Computed values

tungsten diselenide, primary knock-on selenium atom, 2H polytype, coordinated by 3 W, 150-atom supercell, T = 0 K, r2SCAN+rVV10 lattice parameters, recoil direction about 3° from [10-10] and 65° from the direction to a bonded neighbor, impact parameter 1.5 Å with the W atom 3.9 Å ahead, single trajectory at a recoil energy of 51.4 eV by r2SCAN molecular dynamics -> elapsed time t at peak PE 132.6 fs, PKA displacement at the potential energy maximum 6.40 Å, minimum Se–Se distance reached in the cell 1.79 Å, Se–W distance of closest approach in the simulation cell 1.95 Å, minimum W–W distance reached in the cell 2.32 Å